First-principles data

(11-20) Cl6 Mn1 Sn1 Tl2 surface [R-3, no. 148], film thickness 7.4 Å by r2SCAN+rVV10 (remark: not the ground state; doubtful: it includes the strain energy of another functional's geometry) → surface energy γ 0.20 J m⁻²
SmTlS2 [R-3m], (11-20) surface, 4.1 Å film by DFT (PBEsol) → surface energy γ 0.54 J m⁻²
Cu2Al3 [P-3m1], (11-20) surface, 6.1 Å film by HSE06 hybrid DFT (remark: doubtful: it includes the strain energy of another functional's geometry) → surface energy γ 1.02 J m⁻²
(001) Co1 Hf1 Si2 surface [Cmcm, no. 63], film thickness 13.6 Å by r2SCAN+rVV10 → surface energy γ 1.93 J m⁻²
(001) Co2 Ni4 Pd3 surface [C2/m, no. 12], film thickness 11.0 Å by HSE12 (remark: doubtful: it includes the strain energy of another functional's geometry) → surface energy γ 1.24 J m⁻²
SnSi3C [Imm2], (010) surface, 5.6 Å film by PET-MAD-S 1.6 (machine-learned potential) → surface energy γ 1.35 J m⁻²
(100) Co2 Ni1 W1 surface [I-4m2, no. 119], film thickness 5.3 Å by SevenNet-0 (machine-learned potential) → surface energy γ 3.06 J m⁻²
(100) Nb3 Ru5 Ti2 surface [C2/m, no. 12], film thickness 6.5 Å by DFT (PBEsol) → surface energy γ 2.71 J m⁻²
CaCo2BP [I4mm], (100) surface, 7.2 Å film by r2SCAN meta-GGA (remark: doubtful: it includes the strain energy of another functional's geometry) → surface energy γ 1.94 J m⁻²
(100) Ag4 Ti1 surface [I4/m, no. 87], film thickness 12.8 Å by r2SCAN meta-GGA → surface energy γ 1.64 J m⁻²
(110) Ge4 La1 Ni2 Y1 surface [Amm2, no. 38], film thickness 7.4 Å by HSE06 hybrid DFT (remark: doubtful: it includes the strain energy of another functional's geometry) → surface energy γ 1.28 J m⁻²
MgLaCuZn [F-43m], (110) surface, 7.3 Å film by HISS (remark: doubtful: it includes the strain energy of another functional's geometry) → surface energy γ 0.99 J m⁻²
UFe2CSi [Cmcm], (100) surface, 3.7 Å film by MACE-MPA-0 (machine-learned potential) → surface energy γ 1.94 J m⁻²
MgSnFeF6 [C2], (100) surface, 10.5 Å film by r2SCAN meta-GGA → surface energy γ 0.40 J m⁻²
MgHgTe2 [Pmn21], (100) surface, 4.6 Å film by WC (remark: doubtful: it includes the strain energy of another functional's geometry) → surface energy γ 0.30 J m⁻²
(11-20) Mg1 S3 Y2 surface [P-3m1, no. 164], film thickness 7.6 Å by DFT (PBEsol) → surface energy γ 1.15 J m⁻²